First-principles data

AlGaScFeN<sub>4</sub> (space group #7) by DFT (r2SCAN) => ΔH<sub>f</sub> -1.00 eV/atom
HgWI6 (space group P42/mcm) by r2SCAN+rVV10 => ΔH<sub>f</sub> -0.09 eV/atom
MgZnScAlS5 (space group P3m1) by DFT (r2SCAN) => ΔH<sub>f</sub> -1.49 eV/atom
Ir<sub>2</sub>Cr (space group #123), non-spin-polarized by DFT (r2SCAN) => ΔH<sub>f</sub> -0.08 eV/atom
NbGe5 (space group I4/mcm) by DFT (r2SCAN) => ΔH<sub>f</sub> 0.07 eV/atom
Sn<sub>2</sub>W<sub>3</sub> (space group #164) by DFT (r2SCAN) => ΔH<sub>f</sub> 0.07 eV/atom
Ti3Ta2C4 (space group C2/m) by DFT (r2SCAN) => ΔH<sub>f</sub> -0.89 eV/atom
Tl<sub>5</sub>Si<sub>2</sub> (space group #14) by DFT (r2SCAN) => ΔH<sub>f</sub> 0.05 eV/atom
Sc<sub>3</sub>LaO<sub>6</sub> (space group #7) by DFT (r2SCAN) => ΔH<sub>f</sub> -3.78 eV/atom
CoNiNa<sub>2</sub>O<sub>4</sub> (space group #13) by DFT (r2SCAN) => ΔH<sub>f</sub> -1.49 eV/atom
Bi2ZnZrO6 (space group Pc) by r2SCAN+rVV10 => ΔH<sub>f</sub> -2.09 eV/atom
SnSc<sub>2</sub>Te<sub>5</sub> (space group #12) by r2SCAN+rVV10 => ΔH<sub>f</sub> -0.93 eV/atom
Sc4MnRh6Si6 (space group Im-3m) by DFT (r2SCAN) => ΔH<sub>f</sub> -1.02 eV/atom
Sr3Ca5Mn8O24 (space group Pmc21) by DFT (r2SCAN) => ΔH<sub>f</sub> -2.60 eV/atom
ZrGa<sub>2</sub>ZnN<sub>4</sub> (space group #31), non-spin-polarized by DFT (r2SCAN) => ΔH<sub>f</sub> -0.82 eV/atom
InAg<sub>2</sub>Ge (space group #11) by DFT (r2SCAN) => ΔH<sub>f</sub> -0.01 eV/atom
Be4MnO5 (space group P21) by r2SCAN+U => ΔH<sub>f</sub> -2.74 eV/atom
Cu15Fe3Sc16AlTiO38N (space group P3) by r2SCAN+U => ΔH<sub>f</sub> -2.61 eV/atom
SnRbAs (space group #186) by DFT (r2SCAN) => ΔH<sub>f</sub> -0.48 eV/atom
ordered Hg<sub>0.75</sub>Cd<sub>0.25</sub>O (space group #166) by r2SCAN+rVV10 => ΔH<sub>f</sub> -0.61 eV/atom
Y2MgO4 (space group Cmc21) by DFT (r2SCAN) => ΔH<sub>f</sub> -3.49 eV/atom
Ti5Mn4 (space group P-31m) by DFT (PBEsol) => ΔH<sub>f</sub> -0.18 eV/atom
Hf<sub>2</sub>AgSe<sub>4</sub> (space group #10) by r2SCAN+rVV10 => ΔH<sub>f</sub> -1.29 eV/atom
IrRuSe<sub>4</sub> (space group #62) by DFT (r2SCAN) => ΔH<sub>f</sub> -0.46 eV/atom